Calculated properties

An O atom (bonded to 2 Ga and 1 Zn at 1.80 to 1.99 Å) in amorphous InGaZnO4 generated with a cooling rate of 3 K/ps (melt-quench model no. 4, without defects) was studied in LAK on r2SCAN geometries (remark: such values missed their lab check; a learned potential made the glass), where its ¹⁷O C_Q equals 4.97 MHz.